Calculated properties

Compound  Space group  Theory  Remark  Formation energy referenced to the P4mm phases of BaTiS3 and BaSnS3 [meV per atom]
tetragonal SnTi3Ba4S12  I4mm  r²SCAN  doubtful: the cell and its end members may not have kept one structure  27.61